First-principles data

CaAu2 (space group Imma) | BEEF-vdW | density of states within about 0.4 eV of the Fermi level 0.329 states/eV per atom
RhCr2 (space group No. 227), vanadium incorporated on the chromium sublattice, 1/16 substitution | r2SCAN+rVV10 | substitution energy -0.6 eV
ordered Hf3Te0.5S0.5 (space group No. 23) | PBEsol | volume 20 Å³/atom
BiCuSr (space group No. 160), (11-20) facet, thickness t = 9.1 Å | r2SCAN | ionization energy 3.4 eV